Calculated properties

Task: estimate the binary-encounter-Bethe (BEB) theory on G0W0 levels//ωB97X-D3(BJ) result for gaseous WI6 (name: tungsten hexaiodide) (remark: not checked against measurements).
Answer: total electron-impact ionization cross section at 70 eV 40.2 Å², total electron-impact ionization cross section at 100 eV 36.4 Å², total electron-impact ionization cross section at 200 eV 26.1 Å², total electron-impact ionization cross section at 500 eV 14.2 Å² and total electron-impact ionization cross section at 1000 eV 8.35 Å²

Task: estimate the binary-encounter-Bethe (BEB) theory on G0W0 levels//ωB97X-D3(BJ) result for gaseous SnCl2(NEt2) (name: dichloro(diethylamido)tin) (remark: not checked against measurements).
Answer: total electron-impact ionization cross section at 70 eV 25.4 Å², total electron-impact ionization cross section at 100 eV 24.2 Å², total electron-impact ionization cross section at 200 eV 18.6 Å², total electron-impact ionization cross section at 500 eV 10.6 Å² and total electron-impact ionization cross section at 1000 eV 6.38 Å²

Task: estimate the binary-encounter-Bethe (BEB) theory on G0W0 levels//ωB97X-D3(BJ) result for gaseous NbMe5 (name: pentamethylniobium) (remark: not checked against measurements).
Answer: total electron-impact ionization cross section at 70 eV 23.3 Å², total electron-impact ionization cross section at 100 eV 22.3 Å², total electron-impact ionization cross section at 200 eV 17.2 Å², total electron-impact ionization cross section at 500 eV 9.93 Å² and total electron-impact ionization cross section at 1000 eV 5.97 Å²

Task: estimate the binary-encounter-Bethe (BEB) theory on G0W0 levels//ωB97X-D3(BJ) result for gaseous Ga(O)Me (name: methyloxogallium) (remark: not checked against measurements).
Answer: total electron-impact ionization cross section at 70 eV 8.06 Å², total electron-impact ionization cross section at 100 eV 8.02 Å², total electron-impact ionization cross section at 200 eV 6.74 Å², total electron-impact ionization cross section at 500 eV 4.28 Å² and total electron-impact ionization cross section at 1000 eV 2.72 Å²